Crystal; Symmetry; Case; observed; Functional; Remark; Result
Li2AsPS6; Cm; (100)-plane biaxial strain: +2%; -; DFT (r2SCAN); -; cell volume per atom 22.2 Å³/atom
TaCu; R-3m; (0001)-plane biaxial strain: +1.5%; -; DFT (PBEsol); doubtful; elastic strain energy 7.002 meV per atom
Ba2ZrTiO6; P4/mmm; (001)-plane biaxial strain: +1.5%; -; DFT (PBE); -; "elastic strain energy 5.829 meV per atom; mean in-plane stress σ_∥ (positive = tensile) 4.504 GPa"
MoSe2; -; sheet, -1% biaxial strain in its plane; -; DFT (PBEsol); -; valence band maximum below the vacuum level 5.32 eV
TaWCr2P4; Amm2; -; -; PET-OMat-S (machine-learned potential); without LO-TO splitting; ω_max(Γ) 416 cm⁻¹
HgBr; Fm-3m; -; Hg2Br2 (tetragonal, I4/mmm): formation enthalpy -206.9 kJ/mol; PET-OMAD-S (machine-learned potential); doubtful: it includes the strain energy of another functional's geometry; formation energy per atom -0.26 eV/atom
HfPtSi2; Pmn21; (001)-plane biaxial strain: -2.4%; -; DFT (PBE); -; "DOS within ~0.2 eV of E_F 0.310 states/eV per atom; mean in-plane stress σ_∥ (positive = tensile) -6.219 GPa"
CuV2O6; P-1; (010)-plane biaxial strain: -0.75%; -; DFT (PBEsol); doubtful; strain perpendicular to the (010) plane 0.009 %
CoBiVO5; P-1; -; -; PBE+U; -; magnetization M 0.38 μB per atom
Ta2NbSi6; C222; -; -; DFT (PBE); -; formation energy per atom -0.51 eV/atom
Li2ZnTiH8; P-1; P = 5 GPa; -; PBE0; -; theoretical direct gap E_g,dir 2.970 eV
LiInPI; R3m; -; -; PBE+D3(BJ); -; cell volume per atom 24.1 Å³/atom